DFT results

When Cu on O-terminated diamond(110) is calculated with r2SCAN with HSE06 band edges (remark: this method failed its lab check), the electron barrier height is 3.55 eV and the hole barrier height is 1.75 eV.

When the Si(111)–ScNiSi interface is calculated with r2SCAN with HSE06 band edges (remark: this method failed its lab check), the electron barrier height is 0.14 eV and the hole barrier height is 0.98 eV.

We ran r2SCAN+rVV10 on Zr(101̄1)/rhombohedral GeTe(112̄0) and found that its minimum interfacial distance is 2.73 Å and its potential step due to the interface dipole is -0.55 eV.

When the 4H-SiC(0001)–V₂H interface is calculated with r2SCAN with HSE06 band edges (remark: this method failed its lab check), the electron barrier height is 0.66 eV and the hole barrier height is 2.47 eV.

When BeO(101̄0)/Pd(100) is calculated with r2SCAN+rVV10 (remark: this method missed its lab check), the total (electronic + ionic) dielectric constant of the film's bulk phase along the interface normal is 6.71 and the high-frequency relative permittivity ε∞ of the film's bulk crystal along the interface normal is 2.95.

We ran r2SCAN+rVV10 on NbAu₂(112̄0)/cubic GaN(110) (remark: this method failed a lab check: work of separation) and found that its work of separation (WoS) is 2.38 J m⁻².

When Ti₅Si₄(101)/TaSi₂(101̄0) is calculated with r2SCAN+rVV10, the work of separation (WoS) is 3.60 J m⁻², the minimum interfacial distance is 2.36 Å and the Φ(Ti₅Si₄) − Φ(TaSi₂) is 0.64 eV.

When RbNdSe₂(0001) covered by ZrNi₃(0001) is calculated with r2SCAN+rVV10 with HSE06 band edges (remark: this method failed a lab check: a barrier's change between two metals on one substrate; 4f levels left out), the electron barrier height is 2.44 eV and the hole barrier height is 0.07 eV.

We ran r2SCAN+rVV10 with HSE06 band edges on Pm-3m NdCd(110) on P-3m1 SrZn2As2(0001) (remark: this method failed a lab check: a barrier's change between two metals on one substrate; 4f levels left out) and found that its electron barrier height is 0.61 eV and its hole barrier height is 0.48 eV.

When the GaAs(110)–WSi₂ interface is calculated with r²SCAN, the interface energy E_int is 1.96 J m⁻².

When Ge/Si0.59375Ge0.28125Sn0.125 on Ge(110) is calculated with HSE06+SOC, the band offset CBM(Si₀.₅₉₃₇₅Ge₀.₂₈₁₂₅Sn₀.₁₂₅) − CBM(Ge) is -0.183 eV, the band offset VBM(Ge) − VBM(Si₀.₅₉₃₇₅Ge₀.₂₈₁₂₅Sn₀.₁₂₅) is 0.293 eV, the theoretical band gap of Ge is 0.716 eV and the theoretical band gap of Si₀.₅₉₃₇₅Ge₀.₂₈₁₂₅Sn₀.₁₂₅ is 0.826 eV.

We ran r2SCAN+rVV10 with HSE06 band edges on GaAs(110) deposited on MgSiAs₂(101) and found that its band offset VBM(GaAs) − VBM(MgSiAs₂) is 0.06 eV and its band offset CBM(GaAs) − CBM(MgSiAs₂) is -0.39 eV.

We ran r2SCAN+rVV10 on Bi(0001) on a Mg-terminated KMgF₃(001) (cubic perovskite structure) substrate (remark: this method failed a lab check: a work of adhesion's change between two substrates) and found that its interfacial cleavage energy is 0.23 J m⁻², its adhesion work (no more than twice the surface energy of the metal) is 0.23 J m⁻² and its equilibrium wetting angle θeq is 104 deg.

We ran r2SCAN with HSE06 band edges on RhBi on β-Ga2O3(001) (remark: this method failed its lab check) and found that its electron barrier height is 1.53 eV and its hole barrier height is 2.65 eV.

We ran r²SCAN on amorphous Si1O1.22N0.52 on InGaAs2 (remark: a learned potential made the glass; this method failed its lab check) and found that its density of the insulating layer is 2.412 g/cm3 and its gate dielectric optical permittivity ε_opt is 2.592.

We ran r2SCAN+rVV10 on Im-3m Mo(110) on C2/c BeP2(11-1) and found that its minimum interfacial distance is 2.41 Å and its potential step due to the interface dipole is -0.04 eV.

We ran r2SCAN+rVV10 on Fe₂B(101)/CuAu₃(100) and found that its work of separation (WoS) is 3.28 J m⁻², its minimum interfacial distance is 2.21 Å and its Φ(Fe₂B) − Φ(CuAu₃) is -0.75 eV.

When an InAlSb (In content 25%)/InGaAs (In content 93.75%) heterostructure, coherently strained to (110)-oriented GaSb is calculated with HSE06+SOC, the band offset CBM(In₀.₉₃₇₅Ga₀.₀₆₂₅As) − CBM(In₀.₂₅Al₀.₇₅Sb) is -1.297 eV, the band offset VBM(In₀.₂₅Al₀.₇₅Sb) − VBM(In₀.₉₃₇₅Ga₀.₀₆₂₅As) is 0.431 eV, the theoretical band gap of In₀.₂₅Al₀.₇₅Sb is 1.079 eV and the theoretical band gap of In₀.₉₃₇₅Ga₀.₀₆₂₅As is 0.214 eV.

We ran r²SCAN on the AlGaAs₂(001)–RuB₂ interface and found that its interface energy E_int is 1.60 J m⁻².

When the diamond(100)–HfGe₂ interface is calculated with r2SCAN with HSE06 band edges (remark: this method failed its lab check), the electron barrier height is 4.03 eV and the hole barrier height is 1.27 eV.

We ran r²SCAN on amorphous In0.8Hf0.2O1.6 on GaN (remark: a learned potential made the glass) and found that its density of the insulating layer is 7.111 g/cm3 and its gate dielectric optical permittivity ε_opt is 4.251.

We ran r2SCAN+rVV10 on NbAu₂(101̄0)/Ag₂GeS₃(100) (remark: this method failed a lab check: work of separation) and found that its work of separation (WoS) is 2.63 J m⁻².

We ran r2SCAN+rVV10 with HSE06 band edges on Al(111) on Al2O3(0001) (corundum structure) and found that its electron barrier height is 4.41 eV. Experimentally, Al on Al2O3 has a Schottky barrier for electrons of 1.49 eV (film, glow-discharge-grown oxide in Al-Al2O3-Al junction, lower-barrier interface, photoemission).

We ran r2SCAN+rVV10 on Hf₃Si₂(100)/Sr₃SnO(100) and found that its work of separation (WoS) is 2.15 J m⁻², its minimum interfacial distance is 2.99 Å and its Φ(Hf₃Si₂) − Φ(Sr₃SnO) is 0.03 eV.

We ran r2SCAN with HSE06 band edges on the BP(110)–Pd₂B interface (remark: this method failed its lab check) and found that its electron barrier height is 1.11 eV and its hole barrier height is 0.84 eV.

When Te(101̄0) deposited on HfSiO₄(100) is calculated with r2SCAN+rVV10 with HSE06 band edges, the band offset VBM(Te) − VBM(HfSiO₄) is 3.59 eV and the band offset CBM(Te) − CBM(HfSiO₄) is -3.29 eV.

We ran r2SCAN+rVV10 on monolayer MoSi2N4 on ZrN(100) and found that its Wad (unrelaxed) is 0.687 J m⁻², its height of the monolayer above the substrate surface is 2.972 Å, its work function Φ of the contact is 2.222 eV and its sheet-induced vacuum level shift is 1.119 eV.

When the Ga₂AsP(001)–ScPd₂Ga interface is calculated with r²SCAN, the interface energy E_int is 0.75 J m⁻².

When Pm-3m Pd3Sn(110) on R-3 CaSnF6(01-12) is calculated with r2SCAN+rVV10 with HSE06 band edges (remark: this method failed a lab check: a barrier's change between two metals on one substrate), the electron barrier height is 1.14 eV and the hole barrier height is 6.83 eV.

We ran r2SCAN with HSE06 band edges on the 3C-SiC(110)–ScZn interface (remark: this method failed its lab check) and found that its electron barrier height is 0.64 eV and its hole barrier height is 1.59 eV.

When the 3C-SiC(110)–ZrPt₃ interface is calculated with r²SCAN, the interface energy E_int is 1.55 J m⁻².

When Sb2Te3 on MgPSe3 is calculated with r2SCAN+rVV10, the binding energy per unit area is 12.82 meV/Å^2, the vdW gap width is 3.665 Å and the interface dipole barrier is 0.047 eV.